Computed values

Crystal & Space group & Case & Functional & Remark & Result & experiment \\
\hline
Ti$_2$Ge & I4/mmm, tetragonal & - & HISS & - & DOS near E$_F$ (about ±0.2 eV) 0.711 states/eV per atom & - \\
In$_4$GaAs$_3$Sb$_2$ & Cm, monoclinic & - & DFT (PBEsol) & without LO-TO splitting & maximum zone-center phonon frequency (no LO-TO splitting) 236 cm⁻¹ & - \\
LaCuO3 & R-3c & - & PBEsol+DMFT & - & maximum long-time d-shell magnetic moment in the paramagnetic phase 0.103 Bohr magnetons; largest instantaneous d-shell magnetic moment 0.941 Bohr magnetons & - \\
Y$_2$Au$_2$SiGe & Cm, monoclinic & - & DFT-LDA & - & V/N 19.5 A^3/atom & - \\
Ta$_4$ZnGaC$_2$ & P$\bar{6}$m2, hexagonal & Cd on the Ga site, 1 in every 4 substituted & PET-OMAD-S (machine-learned potential) & - & substitution energy 1.03 eV & - \\
TiMnAl$_2$ & P4/mmm, tetragonal & Cu on the Mn site, 1 in every 8 substituted & hybrid DFT (HSE06) & doubtful: the cells may be in different spin or electronic states, so their differences needn't come from the stated change & substitution energy -0.05 eV & - \\
RbLiCd$_3$O$_4$ & Cm, monoclinic & (010)-oriented surface, thickness t = 3.7 Å & DFT (r2SCAN) & - & electron affinity 1.85 eV & - \\
PdAu2Zn2 & R-3m & (0001) surface, 9.5 Å film & r²SCAN+SOC & doubtful & electron work function 4.55 eV & - \\
In$_2$S$_3$ (diindium trisulfide) & Pbam, orthorhombic & - & r²SCAN+D3(BJ) & - & unit cell dimension a 9.561 angstrom; length of lattice vector b 13.19 angstrom; c lattice constant 3.798 angstrom; D$_{calc}$ 4.518 g/cm^3; average nearest-neighbor distance ⟨d$_{NN}$⟩ 2.494 angstrom; average spacing between neighboring layers 4.780 angstrom & In2S3 (β, I41/amd): density = 4.61 g/cm³ \\
Na$_4$LiSbO$_5$ & Cm, monoclinic & - & DFT (PBEsol) & - & V/N 12.8 A^3/atom & - \\
LaYCo2 & Amm2 & (010) surface, 4.0 Å film & DFT (r2SCAN) & - & calculated bandgap energy 0.00 eV & - \\
Y$_6$RuRh$_5$ & Cmmm, orthorhombic & (010)-oriented surface, thickness t = 14.3 Å & hybrid DFT (HSE06) & doubtful: it includes the strain energy of another functional's geometry & surface energy 1.43 J m-2 & - \\
ZrBi & P2$_1$3, cubic & (001)-oriented surface, thickness t = 11.5 Å & DFT-LDA & - & DOS near E$_F$ (about ±0.4 eV) 0.703 states/eV per atom & - \\
SrHOBr & P63mc & N substituting for O, 1 in 8 & hybrid DFT (HSE06) & - & total magnetic moment per cell 1 Bohr magnetons & - \\
HfPb$_5$O$_8$ & Cccm, orthorhombic & closely spaced dopants & r²SCAN+rVV10+SOC & doubtful: it includes the strain energy of another functional's geometry & pairwise interaction energy ΔE$_{int}$ (positive = repulsive) -0.426 eV & - \\
LiZrPdAl & F$\bar{4}$3m, cubic & Na on the Li site, 1 in every 8 substituted & r²SCAN+D3(BJ)-ATM & - & substitution energy 1.51 eV & - \\